compound	space group	case	theory	result
hexagonal tungsten carbide	-	at 10 gigapascals	PBE	density of states within about 0.2 eV of the Fermi level 0.141 states/eV per atom
LaLi2In	Fm-3m	-	RPBE+D3	density of states within about 0.2 eV of the Fermi level 0.289 states/eV per atom; mean Fermi velocity 3.775 10⁵ m/s